Calculated properties

Q: What does r2SCAN + transition-state theory give for interstitial H in amorphous Ga-Zn oxide (Ga:Zn = 2:1) (168-atom sample no. 3) (remark: a learned potential made the glass; the activation energy is too high, to judge by measurements)?
A: The E_a from an Arrhenius fit of the defect diffusivity over 100–400 °C, charge state +1 is 1.25 eV and the lg(D_0 / cm² s⁻¹), charge state +1, Arrhenius fit over 100–400 °C is -1.6.

Task: estimate the DD-PBE0 + transition-state theory with r2SCAN prefactors result for O-site vacancy in amorphous quaternary In–Ga–Zn–O, In:Ga:Zn = 3:1:1 (N = 168 atoms, sample 2) (remark: a learned potential made the glass; not checked against measurements).
Answer: E_a from an Arrhenius fit of the defect diffusivity over 100–400 °C, charge state +2 1.63 eV and lg(D_0 / cm² s⁻¹), charge state +2, Arrhenius fit over 100–400 °C -1.5

Q: What does HSE06 + transition-state theory with r2SCAN prefactors give for interstitial H in amorphous In-Ga-Zn oxide (In:Ga:Zn = 1:3:6) (154-atom sample no. 1) (remark: a learned potential made the glass; the activation energy is too high, to judge by measurements)?
A: The E_a from an Arrhenius fit of the defect diffusivity over 100–400 °C, charge state +1 is 1.20 eV and the lg(D_0 / cm² s⁻¹), charge state +1, Arrhenius fit over 100–400 °C is -1.4.

Task: estimate the r2SCAN + transition-state theory result for O-vacancy defect in amorphous InGaZnO₄ (N = 168 atoms, sample 7) (remark: a learned potential made the glass; not checked against measurements; corrected for the glass's own relaxation).
Answer: E_a from an Arrhenius fit of the defect diffusivity over 100–400 °C, charge state +2 1.31 eV and lg(D_0 / cm² s⁻¹), charge state +2, Arrhenius fit over 100–400 °C -0.7

Task: estimate the HSE06 + transition-state theory with r2SCAN prefactors result for O-vacancy defect in amorphous Ga₂O₃ (N = 180 atoms, sample 7) (remark: a learned potential made the glass; not checked against measurements; corrected for the glass's own relaxation).
Answer: E_a from an Arrhenius fit of the defect diffusivity over 100–400 °C, charge state +2 1.55 eV and lg(D_0 / cm² s⁻¹), charge state +2, Arrhenius fit over 100–400 °C -1.0

Q: What does DD-PBE0 + transition-state theory with r2SCAN prefactors give for oxygen vacancy in amorphous Ga–Zn–O (Ga:Zn = 1:2) (N = 156 atoms, sample 6) (remark: a learned potential made the glass; not checked against measurements)?
A: The E_a from an Arrhenius fit of the defect diffusivity over 100–400 °C, charge state +2 is 1.08 eV and the lg(D_0 / cm² s⁻¹), charge state +2, Arrhenius fit over 100–400 °C is -1.6.

Task: estimate the DD-PBE0 + transition-state theory with r2SCAN prefactors result for interstitial H in amorphous In-Zn oxide (In:Zn = 1:5) (mean over samples) (remark: a learned potential made the glass; the activation energy is too high, to judge by measurements).
Answer: E_a from an Arrhenius fit of the defect diffusivity over 100–400 °C, charge state +1 1.13 eV

Task: estimate the HISS + transition-state theory with r2SCAN prefactors result for H at an interstitial site in amorphous Ga-Zn oxide (Ga:Zn = 5:1 at. ratio) (N = 174 atoms, sample 8) (remark: a learned potential made the glass; the activation energy is too high, to judge by measurements).
Answer: E_a from an Arrhenius fit of the defect diffusivity over 100–400 °C, charge state +1 1.42 eV and lg(D_0 / cm² s⁻¹), charge state +1, Arrhenius fit over 100–400 °C -1.0

Q: What does r2SCAN + transition-state theory give for H_i defect in amorphous In-Ga-Zn oxide, cation ratio In:Ga:Zn = 5:1:6 (N = 162 atoms, sample 6) (remark: a learned potential made the glass; the activation energy is too high, to judge by measurements)?
A: The E_a from an Arrhenius fit of the defect diffusivity over 100–400 °C, charge state +1 is 1.04 eV and the lg(D_0 / cm² s⁻¹), charge state +1, Arrhenius fit over 100–400 °C is -1.3.

Q: What does HSE06 + transition-state theory with r2SCAN prefactors give for H_i defect in amorphous In-Ga-Zn oxide, cation ratio In:Ga:Zn = 1:3:2 (N = 168 atoms, sample 5) (remark: a learned potential made the glass; the activation energy is too high, to judge by measurements)?
A: The E_a from an Arrhenius fit of the defect diffusivity over 100–400 °C, charge state +1 is 1.44 eV and the lg(D_0 / cm² s⁻¹), charge state +1, Arrhenius fit over 100–400 °C is -1.2.

Task: estimate the HISS + transition-state theory with r2SCAN prefactors result for an O vacancy in amorphous Ga-Zn oxide (Ga:Zn = 1:5) (150-atom sample no. 5) (remark: a learned potential made the glass; not checked against measurements).
Answer: E_a from an Arrhenius fit of the defect diffusivity over 100–400 °C, charge state +2 1.48 eV and lg(D_0 / cm² s⁻¹), charge state +2, Arrhenius fit over 100–400 °C -1.5

Q: What does HSE06 + transition-state theory with r2SCAN prefactors give for H at an interstitial site in amorphous Ga-Zn oxide (Ga:Zn = 1:1 at. ratio) (N = 162 atoms, sample 6) (remark: a learned potential made the glass; the activation energy is too high, to judge by measurements)?
A: The E_a from an Arrhenius fit of the defect diffusivity over 100–400 °C, charge state +1 is 1.17 eV and the lg(D_0 / cm² s⁻¹), charge state +1, Arrhenius fit over 100–400 °C is -2.0.

Q: What does HSE06 (relaxed in HSE06) + transition-state theory with r2SCAN prefactors give for an O vacancy in amorphous In-Ga-Zn oxide (In:Ga:Zn = 1:1:2) (162-atom sample no. 3) (remark: a learned potential made the glass; not checked against measurements)?
A: The E_a from an Arrhenius fit of the defect diffusivity over 100–400 °C, charge state +2 is 1.53 eV and the lg(D_0 / cm² s⁻¹), charge state +2, Arrhenius fit over 100–400 °C is 0.1.

Q: What does DD-PBE0 + transition-state theory with r2SCAN prefactors give for H_i defect in amorphous In-Ga-Zn oxide, cation ratio In:Ga:Zn = 2:2:1 (N = 168 atoms, sample 3) (remark: a learned potential made the glass; the activation energy is too high, to judge by measurements)?
A: The E_a from an Arrhenius fit of the defect diffusivity over 100–400 °C, charge state +1 is 1.23 eV and the lg(D_0 / cm² s⁻¹), charge state +1, Arrhenius fit over 100–400 °C is -1.8.

Task: estimate the DD-PBE0 + transition-state theory with r2SCAN prefactors result for O-site vacancy in amorphous quaternary In–Ga–Zn–O, In:Ga:Zn = 3:2:1 (sample mean) (remark: a learned potential made the glass; not checked against measurements).
Answer: E_a from an Arrhenius fit of the defect diffusivity over 100–400 °C, charge state +2 1.39 eV

Task: estimate the HISS + transition-state theory with r2SCAN prefactors result for oxygen vacancy in amorphous In–Zn–O (In:Zn = 1:2) (N = 156 atoms, sample 1) (remark: a learned potential made the glass; not checked against measurements).
Answer: E_a from an Arrhenius fit of the defect diffusivity over 100–400 °C, charge state +2 1.36 eV and lg(D_0 / cm² s⁻¹), charge state +2, Arrhenius fit over 100–400 °C -1.2